Calculated properties

Within hybrid DFT (HSE06), RbLiH2Br2Cl2 (C2) is found to have a shortest distance from Li to its first shell of neighbours of 2.484 Å and a longest distance from Li to its first shell of neighbours of 2.519 Å.